First-principles data

InGaSSe (100) surface (space group Pmn2<sub>1</sub>), 9.7 Å thick
functional: HSE06
calculated energy band gap: 1.77 eV

MnNi<sub>4</sub>Ge, film with its surfaces parallel to the (100) planes, thickness: approx. 11 Å, indexing: ordered cell, substitution: Au for outermost Ni
functional: HSE06
calculated energy band gap: 0.00 eV

AgSeO3 (space group P21/m), sheet, 2 layers
functional: HSE06+D3(BJ)
calculated energy band gap: 0.00 eV

CsPbSe3 (space group P-1)
functional: HSEsol
calculated energy band gap: 1.25 eV

Ir<sub>7</sub>Rh<sub>2</sub> (11-20) surface (space group P-31m), 9.4 Å thick
functional: r²SCAN+D3(BJ)+SOC
calculated energy band gap: 0.00 eV

KNaPdS<sub>2</sub> (010) surface (space group Cmc2<sub>1</sub>), 5.5 Å thick
functional: HISS
calculated energy band gap: 2.56 eV

ThCr2Si2-type LaCo<sub>2</sub>P<sub>2</sub>
functional: LDA
calculated energy band gap: 0.00 eV
experiment: band gap 0 eV (a metal, no gap)

MnRu2RhGa2 (space group C2/m)
functional: AM05
remark: not the ground state
calculated energy band gap: 0.00 eV

RbZnInAs<sub>2</sub> (space group C2/m)
functional: HISS
calculated energy band gap: 1.27 eV

BaMgAu<sub>2</sub>Ga (100) surface (space group I-4m2), 4.4 Å thick
functional: HSE06
calculated energy band gap: 0.00 eV

Ag2In2GeO6 (space group C2/m), (110) surface, 9.4 Å film
functional: r2SCAN
calculated energy band gap: 0.96 eV

Nb<sub>8</sub>Co (100) surface (space group I4/mmm), 19.2 Å thick
functional: PBEsol
calculated energy band gap: 0.00 eV